First-principles data

According to r²SCAN+SOC, a neutral vacant Bi site (Va_Bi) (site 2 of 2) in Bi3AsSe2 in C2/c (36-atom cell) (remark: doubtful: the cells may differ in a second way, such as a distortion that only some of them made, so their differences needn't come from the stated change) has a density of states N(E) averaged over approximately EF ± 0.4 eV of 0.349 states/eV per atom.
According to OFR2, neutral interstitial Ga (Ga_i) in Ga5HfMg2 in P-1 (32-atom cell) (remark: doubtful) has a density of states N(E) averaged over approximately EF ± 0.4 eV of 0.346 states/eV per atom.